First-principles data

Within PBEsol on HSE06 geometries, a pair made of a C-on-O substitution and a Ta-on-Hf substitution in monoclinic hafnium(IV) oxide (charge -2, spin 1/2, on the O site with 4 Hf at a mean 2.20 Å, about C1 symmetry, nucleus: Hf with 6 O at 2.08 to 2.30 Å and 1 C at 2.15 Å, 3.9 Å from the atom with the most spin) (remark: hardly checked against measurements for such a metal; the isotropic part lacks core polarization) is found to have a ¹⁷⁷Hf Fermi contact hyperfine interaction of 12.3 MHz and a ¹⁷⁷Hf dipolar HFC A_dip (A∥ = A_iso + 2A_dip) of 0.95 MHz.